Simulation summary

Si dangling bond (backed by three N) near the interface of SiO2 on Si3N4, z = 6.8 Å into amorphous Si₃N₄, with z = 0 at interface 1
functional: r2SCAN meta-GGA
remark: one site in one model; the glass itself may hold the carrier; a lower state of another sort isn't counted; the same calculation in HSE06 missed its lab check
defect level (+1/-1) above E_V of a-Si₃N₄: 2.80 eV